PET-MAD-S 1.6 (machine-learned potential) run on Ag2HgGeS2Se2 (space group Fmm2), (110) surface, 8.6 Å film finished: specific surface energy = 0.49 J m-2
r2SCAN meta-GGA run on AuTiZr2 (space group P4/mmm), (110)-oriented surface, thickness t = 4.4 Å finished: specific surface energy = 1.59 J m-2
PET-OMat-S (machine-learned potential) run on Co5Ge3 (space group P63/mcm), (10-11)-oriented surface, thickness t = 3.7 Å finished: specific surface energy = 1.25 J m-2
r2SCAN meta-GGA run on Al2Cr3WC2 (space group P3m1), (11-20)-oriented surface, thickness t = 4.3 Å (remark: doubtful) finished: specific surface energy = 2.38 J m-2